Ga-core undissociated 60° dislocation with Ge on the As site, in cubic GaAs (#216) (Burgers vector 1/2⟨110⟩, line along ⟨110⟩, glide plane (111), core structure: glide set, with a 5/7 ring and a single period, one defect per 16.0 Å of line) was studied in HSE06 on r2SCAN geometries (remark: not checked against measurements), where its most stable charge state at the dislocation core with the Fermi level at mid-gap equals -1 e and its ground-state charge of the defect in bulk material away from the dislocation, E_F at the middle of the band gap equals -1 e. Within HSE06 on r2SCAN geometries, interstitial He at the perfect screw dislocation in cubic Ge (#227) (Burgers vector 1/2⟨110⟩, line along ⟨110⟩, core structure: glide set, reconstructed with a double period, one defect per 16.1 Å of line) (remark: not checked against measurements; an electronic state is unsure) is found to have a thermodynamically stable defect charge state at the core, E_F at 48% of the band gap above the VBM of 0.00 e and a most stable charge state in the bulk with the Fermi level 48% of the way up the gap of 0.00 e. Within HSE06 on r2SCAN geometries, interstitial F at the perfect screw dislocation in cubic SiC (#216) (Burgers vector 1/2⟨110⟩, line along ⟨110⟩, core structure: glide set, reconstructed with a double period, one defect per 12.3 Å of line) (remark: not checked against measurements) is found to have a most stable charge state at the dislocation core with the Fermi level at mid-gap of 1 e, a ground-state charge of the defect in bulk material away from the dislocation, E_F at the middle of the band gap of 1 e and a charge transition level ε(+1/-1) in the bulk, relative to the VBM of 1.15 eV. interstitial Sc in a-SiN:H with 20 at.% H (Fermi level in the centre of the gap) was studied in r2SCAN+rVV10 on r2SCAN geometries (remark: not checked against measurements; the glass is a bond-switching model; the guest binds to a flaw of the glass in some cells), where its lowest-energy charge state equals 1 e. an extra Sn atom in amorphous SiOCN with 11% H (Fermi level at mid-gap) was studied in PBEsol on r2SCAN geometries (remark: not checked against measurements; the glass is a bond-switching model; no lower charge was tried), where its lowest-energy charge state equals 0.00 e. Within PBEsol on r2SCAN geometries, an extra La atom in borosilicate glass with four B to 15 Si (Fermi level in the centre of the gap) (remark: not checked against measurements; the glass is a bond-switching model) is found to have a lowest-energy charge state of 1 e. Within DD-PBE0 on r2SCAN geometries, Au interstitial in a-La2O3 (Fermi level in the centre of the gap) (remark: not checked against measurements; a learned potential made the glass) is found to have a lowest-energy charge state of 1 e. an interstitial Ti atom in a-SiOₓ (x = 1.5) (Fermi level in the centre of the gap) was studied in DD-PBE0 on r2SCAN geometries (remark: not checked against measurements; the glass is a bond-switching model; charge or spin leaves the guest in some cells), where its lowest-energy charge state equals 1 e. Within PBEsol on r2SCAN geometries, Y interstitial in a-AlN (Fermi level in the centre of the gap) (remark: not checked against measurements; a learned potential made the glass) is found to have a lowest-energy charge state of 1 e. Hg on Zn's site at the threading edge (a-type) dislocation in ZnO (P63mc) (Burgers vector 1/3⟨11-20⟩, line along [0001], glide plane (1-100), core structure: 8 ring, one defect per 10.4 Å of line) was studied in HSE06 on r2SCAN geometries (remark: not checked against measurements), where its most stable charge state at the dislocation core with the Fermi level at mid-gap equals 0.00 e and its ground-state charge of the defect in bulk material away from the dislocation, E_F at the middle of the band gap equals 0.00 e. a single Rh impurity atom in a bond-switched amorphous SiO2 network at ordinary density (Fermi level in the centre of the gap) was studied in DD-PBE0 on r2SCAN geometries (remark: not checked against measurements; the glass is a bond-switching model), where its lowest-energy charge state equals 1 e. Within HSE06 on r2SCAN geometries, an extra Rh atom in amorphous Al3O3N (Fermi level at mid-gap) (remark: not checked against measurements; a learned potential made the glass) is found to have a lowest-energy charge state of 1 e.